First-principles data

Compound & System & Functional & Remark & Result \\
\hline
uncovered (110) face of tungsten & N atom (bonded to 3 W of the surface) of reacted NF3 (split into N (on W) and 3 × F (on W)), coverage 0.88 × 10¹⁴ cm⁻² & r2SCAN ΔSCF on r2SCAN+rVV10 geometries & not checked against measurements; other products may be lower & core-level N 1s binding-energy shift (relative to N bonded to 3 F in gaseous NF3, after adding the adsorbate-free surface's work function) -13.03 eV; initial-state part of the N 1s shift (relative to N bonded to 3 F in gaseous NF3, after adding the adsorbate-free surface's work function) -7.44 eV; final-state (screening) part of the N 1s shift (relative to N bonded to 3 F in gaseous NF3, after adding the adsorbate-free surface's work function) -5.59 eV \\
adatom-bearing Rh(111) & reaction Rh* + 2 Hacac(g) → Rh(acac)2(g) + H2(g) at the added Rh atom (originally bonded to 3 Rh), cell area 1.55 nm² & RPBE//r2SCAN+rVV10 & not checked against measurements; its electronic state is in doubt; r2SCAN+rVV10's magnetism here may be an artefact & overall reaction energy per atom removed 0.57 eV \\
OH-terminated amorphous SiO$_{2}$ (4.1 OH nm⁻²) & reaction [C5H13O2Si]* + Mo(CO)6 → [C5H13O2Si]Mo(CO)5* + CO at a full inhibitor layer of trimethoxy(propyl)silane (bound by Si(nPr)(OMe)3 + H* → SiC5H13O2* + CH4O; 2.8 per nm²), less one molecule per cell,, supercell area of 1.45 nm² & r2SCAN+rVV10 & one patch of a glass that a learned potential made; the slab has a lower form & reacting Mo-O distance at the transition state 2.77 Å; reacting Mo-C distance at the transition state 2.83 Å \\
an isolated pair of neutral S and Ti atoms & lowest electronic state found, head-on collision, by centre-of-mass energy & scalar-relativistic MP2 & not checked against measurements & distance of closest approach (at 1000 eV) 0.4565 Å; distance of closest approach (at 3000 eV) 0.2986 Å \\
clean (111) facet of Cu & CF3COOH adsorbed, supercell area of 0.88 nm² & RPBE//r2SCAN+rVV10 & not checked against measurements & molecular adsorption energy (negative if bound) 0.18 eV \\
oxidative attack of H$_{2}$O$_{2}$ on the In–Sb bond of the InCl$_{2}$(H$_{2}$O)–SbH$_{2}$ cluster model of InSb in water & microsolvated by 3 additional H2O, c(etchant) = 1 mol/L, oxidation in multiple steps & PBE0-D3(BJ)/SMD//B3LYP-D4 & this method missed its lab check; includes the metal's uptake of water; the metal may hold too few waters & Gibbs energy of the reactant complex relative to the separated reactants (25 °C) 5.2 kJ/mol; Gibbs energy of the first transition state relative to the separated reactants (Sb-O forms, O-O breaks and 3 H transfers, 25 °C) 92.4 kJ/mol; Gibbs energy of the first intermediate relative to the separated reactants (with the bond whole and no new group other than water on the metal after the oxidant has split, 25 °C) -205.4 kJ/mol; Gibbs energy of the second transition state relative to the separated reactants (2 H transfers, 25 °C) -206.5 kJ/mol; Gibbs energy of the second intermediate relative to the separated reactants (with the bond whole and no new group other than water on the metal after the oxidant has split, 25 °C) -238.6 kJ/mol; Gibbs energy of the product complex relative to the separated reactants (25 °C) -264.7 kJ/mol \\
wurtzite AlN with 25% Sc on the cation sublattice & film orientation (0001), -2% biaxial strain, Al$_{36}$Sc$_{12}$N$_{48}$ simulation cell, one quasi-random structure & DFT (r2SCAN) & not checked against measurements & static permittivity perpendicular to c (at fixed strain) 8.85; static permittivity along c (at fixed strain) 10.99 \\
bond scission of adsorbed SiH$_{2}$Cl that gives SiHCl* and H* on ruthenium (0001) & - & rev-vdW-DF2 & not checked against measurements & reaction energy (each species adsorbed separately) -0.21 eV \\
dissociative ionization of gaseous CrO$_{2}$F into CrO$_{2}$ + F⁺ + 2 e⁻ by electron impact & - & CCSD(T)//ωB97X-D3(BJ) & not checked against measurements; some of this molecule's thresholds have a large triples correction; spin-contaminated & thermochemical threshold energy at 0 K 22.36 eV \\
gas-phase reaction cyclo[C(CH3)(SiI3)CHCHCHCH] → MeCp + SiI3 & - & CCSD(T)//PBE0-D3(BJ) & not checked against measurements & reaction enthalpy at 298 K 277.4 kJ/mol \\
cubic zinc(II) selenide & P interstitial (P$_\text{i}$) & r2SCAN with HSE06 band edges + a polaron self-interaction correction & a lower state may be missing; a charge may not be stable; the host's gap may be too narrow & transition level above valence band (0/-1) 1.65 eV; transition level below conduction band (0/-1) 0.77 eV \\
otherwise H-covered 4H-SiC(000-1) with bilayer steps & band of the umbrella of SiH3 bonded to Si (one mode per cell) at the reacting site after the step SiH4(g) → SiH3* + H* (at an atom of a step's edge and the lower terrace's nearest (bare Si and bare C); with very narrow terraces), 2.6 nm² cell & DFT (PBEsol) & not checked against measurements; the product may have lower forms & infrared intensity (per cell, field normal to the surface) 40 km/mol \\